DFT results

According to DD-PBE0 on HSE06 geometries, the point defect V_Ga in wurtzite GaN in P6_3mc (charge 0, spin 3/2, about C3v symmetry, nucleus: Ga with 4 N at 1.92 to 1.96 Å, 1.92 Å from the atom with the most spin, mean of 6 alike) has a quadrupole coupling eQVzz/h of ⁶⁹Ga of 8.18 MHz and a net spin on the atom (in its Voronoi cell) of -0.004 electrons.
At the PBEsol on HSE06 geometries level, interstitial N in beta-Ga2O3 in C2/m (charge +2, spin 1/2, about C1 symmetry, nucleus: Ga with 3 O at 1.79 to 1.82 Å and 1 N at 1.98 Å, 1.98 Å from the atom with the most spin) shows a quadrupole coupling eQVzz/h of ⁶⁹Ga of 54.3 MHz and a net spin on the atom (in its Voronoi cell) of 0.002 electrons.